According to vdW-DF3-opt2, tetragonal CaGe$_2$NiRu (space group I$\bar{4}$m2) has a mean density of states in a window of roughly ±0.2 eV centred on E$_F$ of 0.380 states/eV per atom.
At the LDA (VWN) level, hexagonal AgGdMg (space group P$\bar{6}$2m) (remark: not the ground state) shows a mean density of states in a window of roughly ±0.2 eV centred on E$_F$ of 1.172 states/eV per atom, a spin polarization around the Fermi energy of -17.13 % and a maximum local spin moment of 6.973 μ_B.
According to HISS, the (1 1 0) facet of monoclinic Cu$_7$Rh$_3$ (space group C2/m) (film thickness 14.1 Å) has a mean density of states in a window of roughly ±0.2 eV centred on E$_F$ of 0.344 states/eV per atom.
At the DFT-HSE06 level, the (1 1 0) facet of tetragonal Cu$_5$Mo (space group P4/mmm) (film thickness 5.4 Å) (remark: doubtful) shows a mean density of states in a window of roughly ±0.2 eV centred on E$_F$ of 0.479 states/eV per atom.